Calculated properties

crystal, space group, system, functional, remark, result
ordered MgZr0.5Ti0.5, P4mm, "(110)-oriented surface, 6.3 Å slab", SCAN+rVV10, -, work function 3.53 eV
Mo1 Re1 S6 Ta1, -, 2D sheet, DFT-HSE06, -, ionisation energy 6.03 eV
Fr1 H2 Na1, P4/nmm, "neutral Na vacancy, relative to the pure elements, supercell of 32 atoms", DFT-r2SCAN, doubtful: the cell's symmetry or starting geometry may have kept it from a lower structure, energy of formation 2.99 eV
L12 TiIr3, -, -, vdW-DF3-opt1, doubtful: it includes the strain energy of another functional's geometry, formation enthalpy -0.74 eV per atom
Al2 S3, R-3c, -, DFT-r2SCAN, -, G_Hill 60.36 GPa; Young's modulus (Voigt–Reuss–Hill average) 152.3 GPa; single-crystal elastic constant C11 194.6 GPa; single-crystal elastic constant C12 71.80 GPa; single-crystal elastic constant C13 56.72 GPa; single-crystal elastic constant C33 199.5 GPa
Mo4 Ta2 W3, P-3m1, "(11-20)-oriented surface, 4.5 Å slab", DFT-r2SCAN, -, average nearest-neighbour interatomic distance 2.581 Å; film thickness (nucleus to nucleus) 2.288 Å; shortest interatomic distance 2.541 Å
Mo3 Nb1 S6 Se2, Pm, "Sb at the Se position (next to 1 Mo and 2 Nb), 1 in every 4 substituted", r2SCAN+D3(BJ), -, lattice parameter a 5.618 Å; cell length b 3.194 Å; length of lattice vector c 12.78 Å; average nearest-neighbor distance at the 3-coordinate dopant site 2.875 Å; lattice volume change on a per-atom basis 1.404 %
Ge2 La1 Pt1, Cmcm, "(001)-oriented surface, 4.4 Å slab", r2SCAN+SOC, -, work function 4.02 eV
N1 V2 Zn1, R-3m, -, DFT-r2SCAN, -, N(E) within ~0.4 eV of E_F 0.674 states/eV per atom
SnSi6, C2/m, "neutral Si vacancy (site 6 of 6), 42-atom cell, Sn-rich", DFT-r2SCAN, -, energy of formation 2.32 eV
Ba1 Pd2 Sb2 Zr1, P-3m1, -, DFT (LDA), -, cell volume per atom 23.6 A^3/atom
Cd1 S7 Zn6, R3m, "Se at the S position (site 4 of 7), 1 in every 21 substituted", r2SCAN+D3(BJ)-ATM+SOC, doubtful: it includes the strain energy of another functional's geometry, energy of substitution 0.42 eV
ordered In0.25Al0.75As0.5P0.5, Pmm2, -, PET-OMat-S (machine-learned potential), -, G_Hill 38.70 GPa; Young's modulus (Voigt–Reuss–Hill average) 97.75 GPa; mixing energy relative to InAl3As4 and InAl3P4 in the Pmm2 structure 8.000 meV/atom; Poisson's ratio from the Hill-averaged bulk and shear moduli 0.263; calculated Vickers hardness (empirical relation) 5.844 GPa; v_L (polycrystal) 5.771 km/s
Al4 Ga1 In1 S1 Se5, Cm, -, HSE06+D3(BJ), doubtful: it includes the strain energy of another functional's geometry, mixing energy relative to InGa5Se5S and InAl5Se5S in the Cm structure -8.449 meV/atom
Bi2 In3 Sb1 Te9, Cm, "2D sheet, 1-layer-thick film", HISS+SOC, doubtful, ionisation energy 5.58 eV
Se1 Te1 W1, C2/m, -, r2SCAN+D3(BJ), -, average interlayer distance d 6.809 Å